DFT results

## RuNaO<sub>2</sub> [R-3m, No. 166]
DFT (PBE) results
magnetization M: 0.25 μ_B/atom

## CrVCl<sub>6</sub>, nanosheet
WC results
magnetization M: 0.62 μ_B/atom

## NdMn6Si5Ge [P6mm, No. 183]
DFT (PBE) results
magnetization M: 1.02 μ_B/atom

## CrO2, (001) film, about 7 Å thick, with S for the outermost O
WC results
magnetization M: 0.67 μ_B/atom